Calculated properties

Compound, Space group, Functional, Computed smallest direct gap [eV]
Sc7AlN8, P4/mmm, HSE06, 0.959